[r2SCAN shifted to the HSE06 gap] CaV2O6·4H2O (P-1): lowest photon energy with direct absorption coefficient α_dir ≥ 1 μm⁻¹ = 4.72 eV, calculated offset of the absorption onset above the band gap = 0.14 eV, lowest photon energy with direct absorption coefficient α_dir ≥ 10 μm⁻¹ = 4.73 eV, direct-transition absorption coefficient α(589 nm) = 0.00 per μm, η_max of an ideal 0.5 μm thick solar cell (direct transitions only) = 0.0 %
[r2SCAN+rVV10 shifted to the HSE06 gap] trigonal TlPbYBr6 (P-31c): lowest photon energy with direct absorption coefficient α_dir ≥ 1 μm⁻¹ = 4.40 eV, calculated offset of the absorption onset above the band gap = 0.08 eV, lowest photon energy with direct absorption coefficient α_dir ≥ 10 μm⁻¹ = 4.71 eV, direct-transition absorption coefficient α(589 nm) = 0.00 per μm, η_max of an ideal 0.5 μm thick solar cell (direct transitions only) = 0.0 %
[r2SCAN shifted to the HSE06 gap] tetragonal Ba8HfTi7O24 (I4mm): lowest photon energy with direct absorption coefficient α_dir ≥ 1 μm⁻¹ = 3.76 eV, calculated offset of the absorption onset above the band gap = 0.41 eV, lowest photon energy with direct absorption coefficient α_dir ≥ 10 μm⁻¹ = 4.31 eV, direct-transition absorption coefficient α(589 nm) = 0.00 per μm, η_max of an ideal 0.5 μm thick solar cell (direct transitions only) = 0.3 %
[r2SCAN+rVV10 shifted to the HSE06 gap] monoclinic PS (P21/c): lowest photon energy with direct absorption coefficient α_dir ≥ 1 μm⁻¹ = 3.39 eV, calculated offset of the absorption onset above the band gap = 0.24 eV, lowest photon energy with direct absorption coefficient α_dir ≥ 10 μm⁻¹ = 3.74 eV, direct-transition absorption coefficient α(589 nm) = 0.00 per μm, η_max of an ideal 0.5 μm thick solar cell (direct transitions only) = 1.7 %
[r2SCAN shifted to the HSE06 gap] orthorhombic CsPr(SO4)2 (Pnna) (remark: 4f levels left out): lowest photon energy with direct absorption coefficient α_dir ≥ 1 μm⁻¹ = 7.41 eV, calculated offset of the absorption onset above the band gap = 0.09 eV, lowest photon energy with direct absorption coefficient α_dir ≥ 10 μm⁻¹ = 7.66 eV, direct-transition absorption coefficient α(589 nm) = 0.00 per μm, η_max of an ideal 0.5 μm thick solar cell (direct transitions only) = 0.0 %
[r2SCAN+U shifted to the HSE06 gap] NaCrW2O8 (P2/c): lowest photon energy with direct absorption coefficient α_dir ≥ 1 μm⁻¹ = 3.67 eV, calculated offset of the absorption onset above the band gap = 0.21 eV, lowest photon energy with direct absorption coefficient α_dir ≥ 10 μm⁻¹ = 4.70 eV, direct-transition absorption coefficient α(589 nm) = 0.00 per μm, η_max of an ideal 0.5 μm thick solar cell (direct transitions only) = 0.6 %
[r2SCAN+rVV10 shifted to the HSE06 gap] Nd(HSeO3)(SeO3)·2H2O (P212121) (remark: 4f levels left out): lowest photon energy with direct absorption coefficient α_dir ≥ 1 μm⁻¹ = 6.26 eV, calculated offset of the absorption onset above the band gap = 0.10 eV, lowest photon energy with direct absorption coefficient α_dir ≥ 10 μm⁻¹ = 6.31 eV, direct-transition absorption coefficient α(589 nm) = 0.00 per μm, η_max of an ideal 0.5 μm thick solar cell (direct transitions only) = 0.0 %
[r2SCAN+rVV10 shifted to the HSE06 gap] rhombohedral Na2LiAcBr6 (R3): lowest photon energy with direct absorption coefficient α_dir ≥ 1 μm⁻¹ = 5.83 eV, calculated offset of the absorption onset above the band gap = 0.05 eV, lowest photon energy with direct absorption coefficient α_dir ≥ 10 μm⁻¹ = 6.15 eV, direct-transition absorption coefficient α(589 nm) = 0.00 per μm, η_max of an ideal 0.5 μm thick solar cell (direct transitions only) = 0.0 %
[r2SCAN+rVV10 shifted to the HSE06 gap] RbInSnCl6 (P312): lowest photon energy with direct absorption coefficient α_dir ≥ 1 μm⁻¹ = 4.05 eV, calculated offset of the absorption onset above the band gap = 0.34 eV, lowest photon energy with direct absorption coefficient α_dir ≥ 10 μm⁻¹ = 4.85 eV, direct-transition absorption coefficient α(589 nm) = 0.00 per μm, η_max of an ideal 0.5 μm thick solar cell (direct transitions only) = 0.0 %
[r2SCAN shifted to the HSE06 gap] trigonal Rb3LaAs2O6 (P-3m1): lowest photon energy with direct absorption coefficient α_dir ≥ 1 μm⁻¹ = 5.00 eV, calculated offset of the absorption onset above the band gap = 0.19 eV, lowest photon energy with direct absorption coefficient α_dir ≥ 10 μm⁻¹ = 5.03 eV, direct-transition absorption coefficient α(589 nm) = 0.00 per μm, η_max of an ideal 0.5 μm thick solar cell (direct transitions only) = 0.0 %
[r2SCAN shifted to the HSE06 gap] rhombohedral NaLi2IrCl6 (R3): lowest photon energy with direct absorption coefficient α_dir ≥ 1 μm⁻¹ = 3.74 eV, calculated offset of the absorption onset above the band gap = 0.06 eV, lowest photon energy with direct absorption coefficient α_dir ≥ 10 μm⁻¹ = 3.93 eV, direct-transition absorption coefficient α(589 nm) = 0.00 per μm, η_max of an ideal 0.5 μm thick solar cell (direct transitions only) = 0.4 %
[r2SCAN shifted to the HSE06 gap] monoclinic Zn4Si2O7(OH)2 (Cm): lowest photon energy with direct absorption coefficient α_dir ≥ 1 μm⁻¹ = 5.36 eV, calculated offset of the absorption onset above the band gap = 0.23 eV, lowest photon energy with direct absorption coefficient α_dir ≥ 10 μm⁻¹ = 6.35 eV, direct-transition absorption coefficient α(589 nm) = 0.00 per μm, η_max of an ideal 0.5 μm thick solar cell (direct transitions only) = 0.0 %
[r2SCAN+rVV10 shifted to the HSE06 gap] C6H3N3O9 (P21): lowest photon energy with direct absorption coefficient α_dir ≥ 1 μm⁻¹ = 3.41 eV, calculated offset of the absorption onset above the band gap = 0.09 eV, lowest photon energy with direct absorption coefficient α_dir ≥ 10 μm⁻¹ = 3.62 eV, direct-transition absorption coefficient α(589 nm) = 0.00 per μm, η_max of an ideal 0.5 μm thick solar cell (direct transitions only) = 1.6 %
[r2SCAN shifted to the HSE06 gap] monoclinic K3AlO3 (C2/m): lowest photon energy with direct absorption coefficient α_dir ≥ 1 μm⁻¹ = 5.19 eV, calculated offset of the absorption onset above the band gap = 0.59 eV, lowest photon energy with direct absorption coefficient α_dir ≥ 10 μm⁻¹ = 5.82 eV, direct-transition absorption coefficient α(589 nm) = 0.00 per μm, η_max of an ideal 0.5 μm thick solar cell (direct transitions only) = 0.0 %
[r2SCAN shifted to the HSE06 gap] monoclinic RbK2PdF6 (P21/c): lowest photon energy with direct absorption coefficient α_dir ≥ 1 μm⁻¹ = 2.92 eV, calculated offset of the absorption onset above the band gap = 0.11 eV, lowest photon energy with direct absorption coefficient α_dir ≥ 10 μm⁻¹ = 5.84 eV, direct-transition absorption coefficient α(589 nm) = 0.00 per μm, η_max of an ideal 0.5 μm thick solar cell (direct transitions only) = 1.0 %
[r2SCAN+rVV10 shifted to the HSE06 gap] rhombohedral Rb2AuI (R-3m): lowest photon energy with direct absorption coefficient α_dir ≥ 1 μm⁻¹ = 3.54 eV, calculated offset of the absorption onset above the band gap = 0.05 eV, lowest photon energy with direct absorption coefficient α_dir ≥ 10 μm⁻¹ = 3.68 eV, direct-transition absorption coefficient α(589 nm) = 0.00 per μm, η_max of an ideal 0.5 μm thick solar cell (direct transitions only) = 1.1 %
[r2SCAN+rVV10 shifted to the HSE06 gap] rhombohedral Cs3Er2Br9 (R-3c) (remark: 4f levels left out): lowest photon energy with direct absorption coefficient α_dir ≥ 1 μm⁻¹ = 5.47 eV, calculated offset of the absorption onset above the band gap = 0.21 eV, lowest photon energy with direct absorption coefficient α_dir ≥ 10 μm⁻¹ = 5.54 eV, direct-transition absorption coefficient α(589 nm) = 0.00 per μm, η_max of an ideal 0.5 μm thick solar cell (direct transitions only) = 0.0 %
[r2SCAN shifted to the HSE06 gap] tetragonal RaGd2PdO5 (P4/mbm): lowest photon energy with direct absorption coefficient α_dir ≥ 1 μm⁻¹ = 4.02 eV, calculated offset of the absorption onset above the band gap = 0.16 eV, lowest photon energy with direct absorption coefficient α_dir ≥ 10 μm⁻¹ = 4.30 eV, direct-transition absorption coefficient α(589 nm) = 0.00 per μm, η_max of an ideal 0.5 μm thick solar cell (direct transitions only) = 0.0 %
[r2SCAN shifted to the HSE06 gap + SOC] orthorhombic LaBi3O4Br4 (Amm2): lowest photon energy with direct absorption coefficient α_dir ≥ 1 μm⁻¹ = 3.04 eV, calculated offset of the absorption onset above the band gap = 0.32 eV, lowest photon energy with direct absorption coefficient α_dir ≥ 10 μm⁻¹ = 3.63 eV, direct-transition absorption coefficient α(589 nm) = 0.00 per μm, η_max of an ideal 0.5 μm thick solar cell (direct transitions only) = 4.4 %
[r2SCAN shifted to the HSE06 gap] monoclinic K2Pt(NO2)4Br2 (P21/c): lowest photon energy with direct absorption coefficient α_dir ≥ 1 μm⁻¹ = 3.26 eV, calculated offset of the absorption onset above the band gap = 0.16 eV, lowest photon energy with direct absorption coefficient α_dir ≥ 10 μm⁻¹ = 3.37 eV, direct-transition absorption coefficient α(589 nm) = 0.00 per μm, η_max of an ideal 0.5 μm thick solar cell (direct transitions only) = 2.3 %
[r2SCAN shifted to the HSE06 gap] orthorhombic RbK2AuO2 (Pnnm): lowest photon energy with direct absorption coefficient α_dir ≥ 1 μm⁻¹ = 3.27 eV, calculated offset of the absorption onset above the band gap = 0.08 eV, lowest photon energy with direct absorption coefficient α_dir ≥ 10 μm⁻¹ = 4.58 eV, direct-transition absorption coefficient α(589 nm) = 0.00 per μm, η_max of an ideal 0.5 μm thick solar cell (direct transitions only) = 2.4 %
[r2SCAN+U+rVV10 shifted to the HSE06 gap] monoclinic CoBrF (C2/m): lowest photon energy with direct absorption coefficient α_dir ≥ 1 μm⁻¹ = 3.81 eV, calculated offset of the absorption onset above the band gap = 0.19 eV, lowest photon energy with direct absorption coefficient α_dir ≥ 10 μm⁻¹ = 4.81 eV, direct-transition absorption coefficient α(589 nm) = 0.00 per μm, η_max of an ideal 0.5 μm thick solar cell (direct transitions only) = 0.3 %
[r2SCAN+rVV10 shifted to the HSE06 gap] monoclinic HgCdPCl2 (C2/m): lowest photon energy with direct absorption coefficient α_dir ≥ 1 μm⁻¹ = 3.49 eV, calculated offset of the absorption onset above the band gap = 0.57 eV, lowest photon energy with direct absorption coefficient α_dir ≥ 10 μm⁻¹ = 3.96 eV, direct-transition absorption coefficient α(589 nm) = 0.00 per μm, η_max of an ideal 0.5 μm thick solar cell (direct transitions only) = 1.0 %
[r2SCAN shifted to the HSE06 gap + SOC] rhombohedral NaTlB2Cl8 (R-3): lowest photon energy with direct absorption coefficient α_dir ≥ 1 μm⁻¹ = 5.98 eV, calculated offset of the absorption onset above the band gap = 0.12 eV, lowest photon energy with direct absorption coefficient α_dir ≥ 10 μm⁻¹ = 5.98 eV, direct-transition absorption coefficient α(589 nm) = 0.00 per μm, η_max of an ideal 0.5 μm thick solar cell (direct transitions only) = 0.0 %